oxygen-modified NiSi(010) (initially bare, 28.3 adsorbed O/nm², Pnma indexing with b as the smallest lattice constant), 1.13 nm² surface cell | r²SCAN+rVV10 (remark: a rebuilt layer, which a real surface needn't reach; from a provisional projection; r2SCAN+rVV10's magnetism here may be an artefact; the starting surface has a lower form) | pre-modification mean ICOHP of the back bonds to Si that survive, at surface Ni that becomes bonded to 1 added O: -1.99 eV | final-state average ICOHP of the unbroken back bonds to Si of surface Ni atoms having 1 added O neighbours: -2.60 eV
(2×1)-reconstructed Si(100) with one Br on every dimer atom after Br→F exchange of 3.4 per nm², 1.18 nm² surface cell | r²SCAN+rVV10 (remark: from a provisional projection) | ICOHP_avg,before of retained Si–Si back bonds for surface Si that ends up bonded to 1 added F: -5.28 eV | bond-averaged ICOHP for intact back bonds from surface Si with 1 added F to neighboring Si, after modification: -5.42 eV
H-covered 4H-SiC(0001̄) face (H:C = 1:1 in the top layer) after 3.1 H per nm² are replaced by I, 0.98 nm² surface cell | r²SCAN+rVV10 (remark: from a provisional projection; on the hexagonally stacked one of this polytype's two terraces) | pre-modification mean ICOHP of the back bonds to Si that survive, at surface C that becomes bonded to 1 added I: -7.27 eV | final-state average ICOHP of the unbroken back bonds to Si of surface C atoms having 1 added I neighbours: -7.28 eV
restructured bare (0001) surface of β-Si₃N₄ following adsorption of 1.3 molecules of HF per square nanometer, 1.50 nm² surface cell | r²SCAN+rVV10 (remark: from a provisional projection) | pre-modification mean ICOHP of the back bonds to Si that survive, at surface N that becomes bonded to 1 added H: -10.50 eV | final-state average ICOHP of the unbroken back bonds to Si of surface N atoms having 1 added H neighbours: -8.39 eV